{"formula": "tetragonal NiRhTeO₆", "sg": "P4₂nm", "xc": "HSE06 hybrid DFT", "largest unsigned sphere-projected magnetic moment among nickel sites [μ_B]": 1.72, "largest unsigned sphere-projected magnetic moment among rhodium sites [μ_B]": 0.58, "largest unsigned sphere-projected magnetic moment among oxygen sites [μ_B]": 0.13}